When the reaction O-H* + Hf(OtBu)4 → O-Hf(OtBu)3* + tBuOH (first ligand exchange) on hydroxylated alpha-Al2O3 (0001) surface with 15.3 bridging OH groups per square nanometre (1.37 nm² surface cell) is calculated with r2SCAN+rVV10 (remark: crowded by its periodic images), the transition-state interatomic distance of the H–O bond made in the reaction is 2.06 Å, the transition-state interatomic distance of the Hf–O bond made in the reaction is 2.07 Å, the d(O–H) at the TS (bond cleaved) is 0.97 Å, the d(Hf–O) at the TS (bond cleaved) is 2.00 Å and the lower bound on the size of the imaginary frequency along the reaction coordinate at the TS is 962 cm-1. When the reaction OH* + EtSH → SEt* + H2O (surface group's replacement) on hydroxylated bixbyite In2O3(111), OH_br density = 3.4 nm⁻² (br = bridging) (1.78 nm² surface cell) is calculated with r2SCAN+rVV10 (remark: the saddle covers only a later part of the step), the transition-state interatomic distance of the H–O bond made in the reaction is 0.97 Å, the transition-state interatomic distance of the In–S bond made in the reaction is 3.39 Å, the d(S–H) at the TS (bond cleaved) is 2.55 Å, the R(In-O) in the transition-state geometry, shorter of the two bonds broken is 2.45 Å, the TS bond length of the longer of the two In–O bonds that are cleaved is 4.75 Å and the lower bound on the size of the imaginary frequency along the reaction coordinate at the TS is 55 cm-1. We ran r2SCAN+rVV10 on the reaction Ru(dmpd)* + H2 → RuH(dmpd)* + H* (with that H on an atom that held the fragment) on amorphous SiO2 with 4.1 OH per nm², carrying the product of O-H* + Ru(dmpd)2 → O-Ru(dmpd)* + Hdmpd (1.45 nm² supercell) (remark: one patch of a glass that a learned potential made; the precursor's own reaction is doubtful; the slab has a lower form) and found that its dTS(H–O) of the bond formed in the reaction is 1.27 Å, its dTS(Ru–H) of the bond formed in the reaction is 1.76 Å, its transition-state distance of the cleaved H-H bond is 1.03 Å and its lower bound for the imaginary normal-mode frequency of the first-order saddle point is 866 cm-1. When the reaction O-H* + Ru(acac)3 → O-Ru(acac)2* + Hacac (Ru(acac)3 = tris(acetylacetonato)ruthenium) on β-Si3N4(0001) with 6.0 OH/nm² and 6.0 NH/nm² (1.50 nm² supercell) is calculated with r2SCAN+rVV10 (remark: the saddle covers only part of the step; the slab has a lower form), the dTS(H–O) of the bond formed in the reaction is 1.55 Å, the dTS(Ru–O) of the bond formed in the reaction is 2.60 Å, the dTS(O–H) of the bond cleaved in the reaction is 0.99 Å, the Ru-O interatomic distance at the TS geometry (shorter of two bonds broken in the reaction) is 2.07 Å, the ruthenium–oxygen distance in the transition state for the longer of the two such bonds broken in the reaction is 2.50 Å and the lower bound for the imaginary normal-mode frequency of the first-order saddle point is 76 cm-1. We ran r2SCAN+rVV10 on the reaction OH* + CF3COOH → O2CCF3* + H2O (surface group's replacement) on monoclinic ZrO2(-111) ALD starting surface with 4.5 bridging hydroxyls (OH) per nm² (1.33 nm² surface cell) (remark: the saddle covers only a later part of the step) and found that its transition-state interatomic distance of the H–O bond made in the reaction is 0.97 Å, its transition-state interatomic distance of the Zr–O bond made in the reaction is 2.47 Å, its d(O–H) at the TS (bond cleaved) is 2.09 Å, its R(Zr-O) in the transition-state geometry, shorter of the two bonds broken is 2.59 Å, its TS bond length of the longer of the two Zr–O bonds that are cleaved is 2.84 Å and its lower bound on the size of the imaginary frequency along the reaction coordinate at the TS is 64 cm-1. We ran r2SCAN+rVV10 on the reaction OH* + BuSH → SBu* + H2O (BuSH = butanethiol) on disordered RuO2 layer on Ru(0001), with 3.8 OH per nm² (a model of ruthenium's native oxide) (1.57 nm² cell) (remark: one patch of a glass that a learned potential made) and found that its dTS(H–O) of the bond formed in the reaction is 1.47 Å, its dTS(Ru–S) of the bond formed in the reaction is 2.61 Å, its dTS(S–H) of the bond cleaved in the reaction is 1.46 Å, its dTS(Ru–O) of the bond cleaved in the reaction is 1.98 Å, its lower bound for the imaginary normal-mode frequency of the first-order saddle point is 236 cm-1 and its ZPE contribution to the energy of the transition state measured from the separated reactants is 0.02 eV. When the reaction Mo(C6H6)2 → C12H11Mo* + H* (by C-H scission) on Cu2O(100) surface bearing 5.6 bridging OH groups per nm², representing the native oxide of copper (1.43 nm² supercell) is calculated with r2SCAN+rVV10, the dTS(H–O) of the bond formed in the reaction is 1.29 Å, the dTS(C–Cu) of the bond formed in the reaction is 2.04 Å, the dTS(C–H) of the bond cleaved in the reaction is 1.36 Å, the lower bound for the imaginary normal-mode frequency of the first-order saddle point is 1256 cm-1 and the ZPE contribution to the energy of the transition state measured from the separated reactants is -0.16 eV. When the reaction C4H12NOSi* + H2 → C4H13NOSi + H* at a full inhibitor layer of bis(dimethylamino)dimethylsilane (bound by SiMe2(NMe2)2 + H* → SiC4H12N* + C2H7N; 1.7 per nm²) on amorphous HfO2 surface with an OH density of 6.7 nm⁻² (1.19 nm² supercell) is calculated with r2SCAN+rVV10 (remark: one patch of a glass that a learned potential made), the dTS(H–O) of the bond formed in the reaction is 1.07 Å, the dTS(H–Hf) of the bond formed in the reaction is 1.97 Å, the transition-state distance of the cleaved H-H bond is 1.21 Å, the dTS(O–Hf) of the bond cleaved in the reaction is 2.79 Å, the lower bound for the imaginary normal-mode frequency of the first-order saddle point is 47 cm-1 and the ZPE contribution to the energy of the transition state measured from the separated reactants is 0.18 eV.